Calculated properties

RbScF4 (Cmcm), (010) face by r²SCAN+rVV10 -> E_surf 0.3 J/m2
ordered ZnSe0.75S0.25 (P-43m) by r²SCAN+rVV10 -> K0 71 GPa
Ho2V2C3 (C2/m) by r2SCAN (remark: 4f moments left out) -> largest atom-resolved magnetic moment 0.68 Bohr magnetons, saturation magnetisation μ_0M_s 0.00 T, absolute value of the spin polarization at EF 0.00 %, energy gain of the FM state over the most stable alternative spin configuration -5 meV per magnetic atom
LaNi3In6 (Pmmn), (011) face, no spin by r2SCAN -> E_surf 1.0 J/m2
Li2Ba2ThS5 (C2/m) by r²SCAN+rVV10 -> K0 45 GPa
CuHg2AlS4 (I-42m) by r2SCAN -> ρ 5.88 g/cm3, energy above the convex hull of competing phases 32 meV/atom, atomization energy per atom 3.10 eV per atom
Rh2O3 (R-3c) by r2SCAN -> cell volume per atom 11 A^3/atom
wurtzite-derived Zn2PN3 by optB86b-vdW -> cell volume per atom 11 A^3/atom
Ba4In6O13 (Iba2) by r²SCAN, harmonic -> minimum optical phonon frequency at q = 0 (r2SCAN, imaginary given as negative) 53 cm^-1, highest Γ-point phonon frequency without LO-TO splitting (r2SCAN) 730 cm^-1, ω_min at cell-doubling q-points (r2SCAN, negative if imaginary) 35 cm^-1, frequency of the leading phonon instability in r²SCAN (negative, 0 if no mode is unstable) 0 cm^-1, max. phonon freq. (r2SCAN) 731 cm^-1, centre of gravity of the r²SCAN vibrational density of states 265 cm^-1
AgInSeS (I212121), temperature: 300 by PET-MAD, anharmonic (SCPH), static frequency at 300 K, on a structure that the potential relaxed and DFT didn't -> static frequency of the lowest Γ-point optical phonon at 300 K from SCPH with a machine-learned potential 12 cm^-1
Cs2SnSe3 (C2/m) by Boltzmann equation in r²SCAN+rVV10 -> wave-like tunneling fraction of the lattice thermal conductivity at 300 K from the Boltzmann transport equation with r2SCAN 30.76 %, max-to-min anisotropy ratio of the phonon thermal conductivity at 300 K from r²SCAN BTE calculations 2.05, lattice thermal conductivity along the least conductive direction at 300 K (BTE, r2SCAN) 0.23 W/(m K), r2SCAN Boltzmann-equation mean phonon linewidth relative to frequency at 300 K 6.52 %, lattice thermal conductivity (κxx + κyy + κzz)/3 at 300 K (r2SCAN, BTE) 0.35 W/(m K)
Ag2InAlO4 (P-3m1) by PBEsol, with HSE06's band energies -> acoustic phonon contribution to electron resistivity (to the nearest 5%) 10 %, electron momentum relaxation time 63 fs, μe (best axis, full e–ph matrix elements) 370 cm²/Vs, magnitude of the thermoelectric power α for electron doping of 10¹⁸ cm⁻³ within that model 330 uV/K, conduction-band density-of-states mass from the HSE06 band structure 0.40 m₀, basal-plane electron mobility (tetragonal, trigonal or hexagonal crystal) 220 cm²/Vs